{"formula": "one added water molecule (whole or as two hydroxyls) in amorphous In-Zn oxide (In:Zn = 1:1)", "xc": "DD-PBE0", "remark": "a learned potential made the glass; not checked against measurements, and a related check on crystals missed", "standard deviation over sites beside voids of the energy as two hydroxyls less that as the whole molecule [eV]": 0.46}
{"formula": "one excess H2O in molecular or dissociated (2 OH) form in a-InGaZnO (In/Ga/Zn = 1/1/2)", "xc": "r2SCAN meta-GGA", "remark": "a learned potential made the glass; not checked against measurements, and a related check on crystals missed", "standard deviation over sites beside voids of the energy as two hydroxyls less that as the whole molecule [eV]": 0.30}
{"formula": "one added water molecule (whole or as two hydroxyls) in amorphous In-Zn oxide (In:Zn = 5:1)", "xc": "HISS", "remark": "a learned potential made the glass; not checked against measurements, and a related check on crystals missed", "standard deviation over sites beside voids of the energy as two hydroxyls less that as the whole molecule [eV]": 0.33}
{"formula": "one excess H2O in molecular or dissociated (2 OH) form in a-InGaZnO (In/Ga/Zn = 3/1/1)", "xc": "DD-PBE0", "remark": "a learned potential made the glass; not checked against measurements, and a related check on crystals missed", "standard deviation over sites beside voids of the energy as two hydroxyls less that as the whole molecule [eV]": 0.29}
{"formula": "one excess H2O in molecular or dissociated (2 OH) form in a-InGaZnO (In/Ga/Zn = 3/1/2)", "xc": "HSE06 hybrid DFT", "remark": "a learned potential made the glass; not checked against measurements, and a related check on crystals missed", "standard deviation over sites beside voids of the energy as two hydroxyls less that as the whole molecule [eV]": 0.46}
{"formula": "one added water molecule (whole or as two hydroxyls) in amorphous Ga-Zn oxide (Ga:Zn = 1:5)", "xc": "r2SCAN meta-GGA", "remark": "a learned potential made the glass; not checked against measurements, and a related check on crystals missed", "standard deviation over sites beside voids of the energy as two hydroxyls less that as the whole molecule [eV]": 0.48}
{"formula": "one added water molecule (whole or as two hydroxyls) in amorphous In-Zn oxide (In:Zn = 1:5)", "xc": "r2SCAN meta-GGA", "remark": "a learned potential made the glass; not checked against measurements, and a related check on crystals missed", "standard deviation over sites beside voids of the energy as two hydroxyls less that as the whole molecule [eV]": 0.11}
{"formula": "single absorbed water molecule in amorphous In2O3 (as H2O or 2 OH)", "xc": "HISS", "remark": "a learned potential made the glass; not checked against measurements, and a related check on crystals missed", "standard deviation over sites beside voids of the energy as two hydroxyls less that as the whole molecule [eV]": 0.32}